Computed values

When thermal atomic layer deposition of Rh on Rh(111) from Rh(acac)(CO)2 and CH3OH, with the metal precursor dosed first (doses: 10 Pa for 2 s then 100 Pa for 10 s, with 5 s purges, acac: acetylacetonate) is calculated with a mean-field microkinetic model on RPBE//rev-vdW-DF2 (worse than guessing on published processes) (remark: this model missed its lab check; the model has no sink for the precursor's carbon, so any that stays limits growth; saturation is unsure, as dense layers rebuild the surface; no growth of Rh, with solid C favoured; that may be false, as this functional puts deposition too far uphill), the net Rh atom uptake per ALD cycle at 200 °C is 0.00 atoms/nm², the net Rh atom uptake per ALD cycle at 300 °C is 0.00 atoms/nm² and the net Rh atom uptake per ALD cycle at 400 °C is 0.00 atoms/nm².